| crystal | case | functional | remark | optical permittivity perpendicular to c | optical permittivity along c |
|---|---|---|---|---|---|
| wz-AlN:Zn,Ti with 16.7% Zn and 16.7% Ti as percentages of all cation sites | (0001) film, εxx = εyy = 0%, single SQS cell (Al₃₂Zn₈Ti₈N₄₈) | r²SCAN | the same calculation in r2SCAN+rVV10 missed its lab check | 5.26 | 5.56 |
| wz-AlN:In,Gd with 12.5% In and 12.5% Gd as percentages of all cation sites | fully relaxed Al₃₆In₆Gd₆N₄₈ supercell, one special quasi-random structure | r²SCAN+rVV10 | this method missed its lab check | 4.99 | 5.16 |
| wurtzite Ga₀.₇₅Sc₀.₂₅N doped with 12.5% B on the cation sites | fully relaxed Ga₃₀Sc₁₂B₆N₄₈ supercell, one special quasi-random structure | r²SCAN | the same calculation in r2SCAN+rVV10 missed its lab check | 5.78 | 5.91 |
| wurtzite GaN doped with 16.7% B on the cation sites | (0001) film, εxx = εyy = -3%, single SQS cell (Ga₄₀B₈N₄₈) | r²SCAN | the same calculation in r2SCAN+rVV10 missed its lab check | 5.15 | 5.69 |
| hafnium-doped wurtzite Al₀.₇₅Sc₀.₂₅N (6.25% of the cation sites) with 2.08% compensating cation vacancies | (0001) film, εxx = εyy = 0%, single SQS cell (Al₃₂Sc₁₂Hf₃N₄₈) | LDA | the same calculation in r2SCAN+rVV10 missed its lab check | 5.38 | 5.76 |
| wurtzite AlN with Mg on 16.7% of the cation sites and Zr on 16.7% of the cation sites | (0001) film at 0% biaxial strain, one quasi-random Al32Mg8Zr8N48 cell | PBEsol | the same calculation in r2SCAN+rVV10 missed its lab check | 5.39 | 5.67 |
| wurtzite ZnO doped with 25% Be on the cation sites | (0001) film, εxx = εyy = -3%, single SQS cell (Zn₃₆Be₁₂O₄₈) | r²SCAN | the same calculation in r2SCAN+rVV10 missed its lab check | 3.81 | 4.01 |
| wurtzite AlN with Ca on 16.7% of the cation sites and Zr on 16.7% of the cation sites | (0001) film at +2% biaxial strain, one quasi-random Al32Ca8Zr8N48 cell | r²SCAN | the same calculation in r2SCAN+rVV10 missed its lab check | 5.11 | 5.27 |
| wurtzite AlN with 25% Y on the cation sublattice, the Y atoms occupying only every other basal plane | no external stress, supercell composition Al₃₆Y₁₂N₄₈ | r²SCAN+rVV10 | this method missed its lab check | 5.11 | 4.94 |
| zirconium-doped wurtzite Al₀.₇₅Sc₀.₂₅N (18.8% of the cation sites) with 6.25% compensating cation vacancies | fully relaxed Al₂₄Sc₁₂Zr₉N₄₈ supercell, one special quasi-random structure | r²SCAN | the same calculation in r2SCAN+rVV10 missed its lab check | 5.55 | 5.90 |
| wurtzite Al₀.₇₅Sc₀.₂₅N doped with 8.33% Ga on the cation sites | (0001) film, εxx = εyy = 0%, single SQS cell (Al₃₂Sc₁₂Ga₄N₄₈) | PBEsol | the same calculation in r2SCAN+rVV10 missed its lab check | 5.30 | 5.57 |
| wz-AlN:Zn,Si with 8.33% Zn and 8.33% Si as percentages of all cation sites | (0001) film, εxx = εyy = 0%, single SQS cell (Al₄₀Zn₄Si₄N₄₈) | r²SCAN+rVV10 | this method missed its lab check | 4.33 | 4.54 |
| wz-AlN:Zn,Zr with 16.7% Zn and 16.7% Zr as percentages of all cation sites | (0001) film, εxx = εyy = +3%, single SQS cell (Al₃₂Zn₈Zr₈N₄₈) | r²SCAN+rVV10 | this method missed its lab check | 5.30 | 5.49 |
| wurtzite ZnO with Cd on 33.3% of the cation sites | stress-free, one quasi-random Zn32Cd16O48 cell | HSE06 | the same calculation in r2SCAN+rVV10 missed its lab check | 4.05 | 4.11 |
| wurtzite AlN doped with 4.17% In on the cation sites | fully relaxed Al₄₆In₂N₄₈ supercell, one special quasi-random structure | HSE06 | the same calculation in r2SCAN+rVV10 missed its lab check | 4.21 | 4.39 |
| wurtzite Al₀.₆₇Sc₀.₃₃N doped with 8.33% La on the cation sites | (0001) film, εxx = εyy = -1%, single SQS cell (Al₂₈Sc₁₆La₄N₄₈) | r²SCAN+rVV10 | this method missed its lab check | 5.46 | 5.57 |
| wurtzite Al₀.₇₅Sc₀.₂₅N doped with 8.33% La on the cation sites | (0001) film, εxx = εyy = 0%, single SQS cell (Al₃₂Sc₁₂La₄N₄₈) | PBEsol | the same calculation in r2SCAN+rVV10 missed its lab check | 5.78 | 5.96 |
| wurtzite-type AlN substituted with zinc on 6.25% of the cation sites and compensating nitrogen vacancies on 2.08% of the nitrogen sites | fully relaxed Al₄₅Zn₃N₄₇ supercell, one special quasi-random structure | PBEsol | the same calculation in r2SCAN+rVV10 missed its lab check | 4.72 | 5.03 |
| wurtzite Ga₀.₇₅Sc₀.₂₅N doped with 12.5% Gd on the cation sites | fully relaxed Ga₃₀Sc₁₂Gd₆N₄₈ supercell, one special quasi-random structure | HSE06 | the same calculation in r2SCAN+rVV10 missed its lab check | 5.54 | 5.70 |
| wz-GaN:Ca,Hf with 25% Ca and 25% Hf as percentages of all cation sites | fully relaxed Ga₂₄Ca₁₂Hf₁₂N₄₈ supercell, one special quasi-random structure | r²SCAN+rVV10 | this method missed its lab check | 5.76 | 5.91 |
| wz-AlN:Zn,Si with 25% Zn and 25% Si as percentages of all cation sites | fully relaxed Al₂₄Zn₁₂Si₁₂N₄₈ supercell, one special quasi-random structure | LDA | the same calculation in r2SCAN+rVV10 missed its lab check | 4.92 | 5.12 |
| wz-AlN:Mg,Si with 4.17% Mg and 4.17% Si as percentages of all cation sites | fully relaxed Al₄₄Mg₂Si₂N₄₈ supercell, one special quasi-random structure | LDA | the same calculation in r2SCAN+rVV10 missed its lab check | 4.46 | 4.68 |
| wurtzite AlN with Ca on 16.7% of the cation sites and Si on 16.7% of the cation sites | (0001) film at 0% biaxial strain, one quasi-random Al32Ca8Si8N48 cell | r²SCAN+rVV10 | this method missed its lab check | 4.49 | 4.61 |
| wurtzite AlN doped with 8.33% Y on the cation sites | (0001) film, εxx = εyy = +3%, single SQS cell (Al₄₄Y₄N₄₈) | r²SCAN | the same calculation in r2SCAN+rVV10 missed its lab check | 4.52 | 4.65 |
| w-Zn₀.₆₇Mg₀.₃₃O with 4.17% S on the anion sublattice | fully relaxed Zn₃₂Mg₁₆O₄₆S₂ supercell, one special quasi-random structure | r²SCAN+rVV10 | this method missed its lab check | 3.75 | 3.83 |
| wz-ZnO:Li,Al with 8.33% Li and 8.33% Al as percentages of all cation sites | fully relaxed Zn₄₀Li₄Al₄O₄₈ supercell, one special quasi-random structure | PBEsol | the same calculation in r2SCAN+rVV10 missed its lab check | 4.66 | 4.70 |
| wz-AlN:Li,Hf with 2.08% Li and 4.17% Hf as percentages of all cation sites | fully relaxed Al₄₅Hf₂LiN₄₈ supercell, one special quasi-random structure | HSE06 | the same calculation in r2SCAN+rVV10 missed its lab check | 4.25 | 4.45 |
| wz-AlN:Be,Ti with 25% Be and 25% Ti as percentages of all cation sites | fully relaxed Al₂₄Be₁₂Ti₁₂N₄₈ supercell, one special quasi-random structure | PBEsol | the same calculation in r2SCAN+rVV10 missed its lab check | 6.09 | 6.61 |
| wz-AlN:Ca,Hf with 16.7% Ca and 16.7% Hf as percentages of all cation sites | (0001) film, εxx = εyy = -1%, single SQS cell (Al₃₂Ca₈Hf₈N₄₈) | PBEsol | the same calculation in r2SCAN+rVV10 missed its lab check | 5.42 | 5.62 |
| wurtzite-type Al₀.₇₅Sc₀.₂₅N substituted with beryllium on 18.8% of the cation sites and compensating nitrogen vacancies on 6.25% of the nitrogen sites | fully relaxed Al₂₇Sc₁₂Be₉N₄₅ supercell, one special quasi-random structure | r²SCAN+rVV10 | this method missed its lab check | 4.80 | 5.05 |
| titanium-doped wurtzite GaN (18.8% of the cation sites) with 6.25% compensating cation vacancies | fully relaxed Ga₃₆Ti₉N₄₈ supercell, one special quasi-random structure | r²SCAN | the same calculation in r2SCAN+rVV10 missed its lab check | 5.76 | 6.00 |
| wurtzite ZnO doped with 16.7% Mg on the cation sites | (0001) film, εxx = εyy = -2%, single SQS cell (Zn₄₀Mg₈O₄₈) | r²SCAN+rVV10 | this method missed its lab check | 3.94 | 4.09 |